DFT results

Calculations on the reaction O-H* + O-GeBr3* → (O)2GeBr2* + HBr (later ligand exchange; following O-H* + GeBr4 → O-GeBr3* + HBr; the grafted Ge is bonded to one O of the surface) on amorphous SiO2 with 4.1 OH per nm² (1.45 nm² cell) with transition-state theory on RPBE//r²SCAN+rVV10 (remark: r2SCAN+rVV10 missed its lab check on barriers; one patch of a glass that a learned potential made) yield a log₁₀[k(100 °C)/s⁻¹] for the barrier-crossing step of -5.0, a log₁₀[k(200 °C)/s⁻¹] for the barrier-crossing step of -1.4, a log₁₀[k(300 °C)/s⁻¹] for the barrier-crossing step of 0.9 and a log₁₀[k(400 °C)/s⁻¹] for the barrier-crossing step of 2.5.

With transition-state theory on HSE06-D3(BJ)//r²SCAN+rVV10, we obtain for the reaction MeOH → OMe* + H* (dissociative adsorption) on clean r-TiO2(110) (slab model with a 1.15 nm² lateral cell) (remark: r2SCAN+rVV10 missed its lab check on barriers; sensitive to the slab's thickness) a common logarithm of the rate constant in s⁻¹ for the adsorbed reactant to cross the barrier at 100 °C of 11.5, a common logarithm of the rate constant in s⁻¹ for the adsorbed reactant to cross the barrier at 200 °C of 11.7, a common logarithm of the rate constant in s⁻¹ for the adsorbed reactant to cross the barrier at 300 °C of 11.9 and a common logarithm of the rate constant in s⁻¹ for the adsorbed reactant to cross the barrier at 400 °C of 12.0.

With transition-state theory on RPBE//r²SCAN+rVV10, we obtain for the reaction N2H4 → NHNH2* + H* (dissociative adsorption) on uncovered Al(111) surface (slab model with a 1.10 nm² lateral cell) (remark: r2SCAN+rVV10 missed its lab check on barriers) a common logarithm of the rate constant in s⁻¹ for the adsorbed reactant to cross the barrier at 300 °C of 3.7 and a common logarithm of the rate constant in s⁻¹ for the adsorbed reactant to cross the barrier at 400 °C of 4.9.

Calculations on the etch step (*Ge)2Ge(OH)2 + H2O(g) + H2O(g) → (*Ge)Ge(OH)3 + *GeH + H2O(g) (H2O breaking the Ge-Ge back bond, with a second H2O as the proton's relay; once the site has reacted with 1 H2O) on Ge(111), with one H on each top Ge atom (1.25 nm² cell) with transition-state theory on rev-vdW-DF2//r²SCAN+rVV10 (remark: r2SCAN+rVV10 missed its lab check on barriers) yield a log10 of the rate constant in s⁻¹ for passage from the adsorbed state through the TS at 25 °C of -16.3, a log10 of the rate constant in s⁻¹ for passage from the adsorbed state through the TS at 250 °C of -4.2 and a log10 of the rate constant in s⁻¹ for passage from the adsorbed state through the TS at 600 °C of 2.2.